Computed values

monoclinic hafnia, (Ti_Hf + Sr_Hf) complex, charge -1, spin 1/2, about C1 symmetry, nucleus: Hf with 7 O at 2.02 to 2.30 Å, 2.13 Å from the atom with the most spin by PBEsol on HSE06 geometries (remark: this charge is never the stable one) → net spin on the atom (in its Voronoi cell) -0.001 electrons
3C-silicon carbide, (v_C + Al_Si) complex, 3C polytype, charge 0, spin 1/2, about Cs symmetry, nucleus: Si with 4 C at 1.87 to 1.89 Å, 3.02 Å from the atom with the most spin, mean of 2 alike by DD-PBE0 on HSE06 geometries → net spin on the atom (in its Voronoi cell) 0.017 electrons